Formula	Symmetry	Case	Method	Remark	Result
TiV3Ga2C2	P3m1	-	r2SCAN meta-GGA	-	ρ(300 K) 32.2 μΩ cm
CoAs₂O₆	P-31m	-	r²SCAN+U	-	theoretical smallest direct gap 3.25 eV; theoretical SOC-corrected band gap 3.16 eV
CuHgSe2	I-42d	-	HSE06 hybrid DFT	-	density 7.16 g cm⁻³; decomposition energy ΔE_d (compound minus competing phases) 98 meV/atom
LaZrPt	P4/nmm	-	G₀W₀@r²SCAN	-	hot-electron lifetime at 2 eV (G0W0) 8.6 fs; G0W0 electron inelastic mean free path at 2 eV 0.9 nm; G0W0 electron inelastic mean free path at 5 eV 0.2 nm; G0W0 quasiparticle lifetime of holes 2 eV below the Fermi level 2.4 fs; hole IMFP at 2 eV (G0W0) 0.75 nm
Bi₂InTe₄	R-3m	-	r²SCAN+rVV10	-	volume 33.3 Å^3/atom
YZrGa₃	Cmcm	-	r2SCAN meta-GGA	-	density 6.43 g cm⁻³; decomposition energy ΔE_d (compound minus competing phases) 28 meV/atom; cohesive energy of the solid 4.39 eV atom⁻¹; total DOS at the Fermi energy 0.39 per eV per atom
Ta₂NbC₃	Immm	-	r²SCAN, with independent particles	-	k_film(365 nm) 1.37; n_film(365 nm) 2.81
BeSiSb₂	I-42d	(103) surface	r2SCAN meta-GGA	may be polar	γ_surf 0.92 J m⁻²